First-principles data

formula & case & theory & remark & result \\
\hline
surface step CH2C(O)CH2O* + O* → CH2C(O)CHO* + OH* on the (111) face of copper & - & rev-vdW-DF2 & - & carbon-hydrogen distance in the activated complex (bond being broken) 1.34 Å; d_TS(H-O), forming bond 1.30 Å; magnitude of the TS imaginary frequency with the slab atoms held fixed 1387 cm-1; q_Bader(ads) at the TS -1.74 e; ΔE_ZPE‡ for the forward reaction -0.19 eV \\
the reaction Ni(Me-amd)* + O* → Ni(CH3NC(CH3)NCH2)* + OH* on Ni(111) & Me-amd: N,N'-dimethylacetamidinate & rev-vdW-DF2 & - & carbon-hydrogen distance in the activated complex (bond being broken) 1.55 Å; d_TS(H-O), forming bond 1.12 Å; magnitude of the TS imaginary frequency with the slab atoms held fixed 1015 cm-1; q_Bader(ads) at the TS -0.84 e; ΔE_ZPE‡ for the forward reaction -0.18 eV \\
surface step CH2C(CH2)CHO* + O* → CH2C(CH2)CO* + OH* on the (10-11) face of ruthenium & - & rev-vdW-DF2 & - & carbon-hydrogen distance in the activated complex (bond being broken) 1.51 Å; d_TS(H-O), forming bond 1.18 Å; magnitude of the TS imaginary frequency with the slab atoms held fixed 1430 cm-1; q_Bader(ads) at the TS -1.39 e; ΔE_ZPE‡ for the forward reaction -0.11 eV \\
the reaction Rh(cod)(Cp)* → Rh(cyclo[CH2CH2CHCHCH2CHCHCH])(Cp)* + H* on Rh(211) & cod: 1,5-cyclooctadiene & rev-vdW-DF2 & - & carbon-hydrogen distance in the activated complex (bond being broken) 1.50 Å; magnitude of the TS imaginary frequency with the slab atoms held fixed 913 cm-1; q_Bader(ads) at the TS -0.19 e; ΔE_ZPE‡ for the forward reaction -0.15 eV \\
step in which surface-bound cyclopentadienyl reacts with one O adatom to leave the CCHCHCHCH ring and OH bound to Ir(111) & - & rev-vdW-DF2 & - & carbon-hydrogen distance in the activated complex (bond being broken) 1.52 Å; d_TS(H-O), forming bond 1.18 Å; magnitude of the TS imaginary frequency with the slab atoms held fixed 1236 cm-1; q_Bader(ads) at the TS -0.72 e; ΔE_ZPE‡ for the forward reaction -0.16 eV \\
elementary step *CH2CH → *CH2C + *H on the Ni/Si-terminated (010) facet of NiSi in the cell setting with b < a < c & - & rev-vdW-DF2 & the barrier may be too low, as DFT didn't follow the whole path & carbon-hydrogen distance in the activated complex (bond being broken) 1.76 Å; magnitude of the TS imaginary frequency with the slab atoms held fixed 885 cm-1; q_Bader(ads) at the TS -1.57 e; ΔE_ZPE‡ for the forward reaction -0.14 eV \\
HCHO* → HCO* + H* on the Si-terminated tetragonal MoSi2(112) surface & - & rev-vdW-DF2 & - & carbon-hydrogen distance in the activated complex (bond being broken) 1.75 Å; magnitude of the TS imaginary frequency with the slab atoms held fixed 719 cm-1; q_Bader(ads) at the TS -1.73 e; ΔE_ZPE‡ for the forward reaction -0.18 eV \\
reaction IrCp(CO)2* → Ir(cyclo[CCHCHCHCH])(CO)2* + H* on Si-terminated IrSi(011) (axes b < a < c) & - & rev-vdW-DF2 & - & carbon-hydrogen distance in the activated complex (bond being broken) 1.45 Å; magnitude of the TS imaginary frequency with the slab atoms held fixed 1066 cm-1; q_Bader(ads) at the TS -0.98 e; ΔE_ZPE‡ for the forward reaction -0.19 eV \\
reaction Co(Cp)* + O* → Co(cyclo[CCHCHCHCH])* + OH* on Co(0001) & - & rev-vdW-DF2 & - & carbon-hydrogen distance in the activated complex (bond being broken) 1.47 Å; d_TS(H-O), forming bond 1.19 Å; magnitude of the TS imaginary frequency with the slab atoms held fixed 1205 cm-1; q_Bader(ads) at the TS -0.87 e; ΔE_ZPE‡ for the forward reaction -0.18 eV \\
CHNH2* → CNH2* + H* on W(110) & - & rev-vdW-DF2 & - & carbon-hydrogen distance in the activated complex (bond being broken) 1.60 Å; magnitude of the TS imaginary frequency with the slab atoms held fixed 861 cm-1; q_Bader(ads) at the TS -0.91 e; ΔE_ZPE‡ for the forward reaction -0.10 eV \\
the reaction Mo(acac)* → Mo(CH3C(O)CHC(CH2)O)* + H* on Mo(321) & acac: acetylacetonate & rev-vdW-DF2 & - & carbon-hydrogen distance in the activated complex (bond being broken) 1.41 Å; magnitude of the TS imaginary frequency with the slab atoms held fixed 852 cm-1; q_Bader(ads) at the TS -1.28 e; ΔE_ZPE‡ for the forward reaction -0.13 eV \\
dissociation of adsorbed CH3C into adsorbed CH2C and an adsorbed H atom on Al-terminated γ-TiAl(110) & - & rev-vdW-DF2 & - & carbon-hydrogen distance in the activated complex (bond being broken) 1.51 Å; magnitude of the TS imaginary frequency with the slab atoms held fixed 1028 cm-1; q_Bader(ads) at the TS -2.05 e; ΔE_ZPE‡ for the forward reaction -0.15 eV \\
reaction cyclo[CH2CH2CHCHCH]* → CpH* + H* on Al-terminated θ-CuAl2(001) & - & rev-vdW-DF2 & - & carbon-hydrogen distance in the activated complex (bond being broken) 1.76 Å; magnitude of the TS imaginary frequency with the slab atoms held fixed 708 cm-1; q_Bader(ads) at the TS -2.14 e; ΔE_ZPE‡ for the forward reaction -0.19 eV \\
dissociation of adsorbed CH3CH2CH into adsorbed CH3CH2C and adsorbed H on the Ru/Si-terminated (110) surface of CsCl-type RuSi & - & rev-vdW-DF2 & - & carbon-hydrogen distance in the activated complex (bond being broken) 1.57 Å; magnitude of the TS imaginary frequency with the slab atoms held fixed 694 cm-1; q_Bader(ads) at the TS -0.94 e; ΔE_ZPE‡ for the forward reaction -0.09 eV \\
reaction (Cp)* → cyclo[CCHCHCHCH]* + H* on Si-terminated CoSi2(111) precovered with 2.0 Co(Cp) per nm² & supercell area of 1.49 nm² & rev-vdW-DF2 & - & carbon-hydrogen distance in the activated complex (bond being broken) 1.53 Å; magnitude of the TS imaginary frequency with the slab atoms held fixed 747 cm-1; q_Bader(ads) at the TS -0.96 e; ΔE_ZPE‡ for the forward reaction -0.15 eV \\
reaction Rh(Cp)* → Rh(cyclo[CCHCHCHCH])* + H* on Al/Rh-terminated RhAl(110) & - & rev-vdW-DF2 & - & carbon-hydrogen distance in the activated complex (bond being broken) 1.64 Å; magnitude of the TS imaginary frequency with the slab atoms held fixed 792 cm-1; q_Bader(ads) at the TS -0.93 e; ΔE_ZPE‡ for the forward reaction -0.18 eV \\